Simulation summary

compound	space group	system	theory	density of states N(E) averaged over approximately EF ± 0.4 eV [states/eV per atom]
Ta3AlC	Cmcm, orthorhombic	substitutional Hf on the Ta site (15-fold site), 8.33% Hf-doped	DFT-r2SCAN	0.376
HfZrIn2N4	Imma	-	r2SCAN+SOC	0.170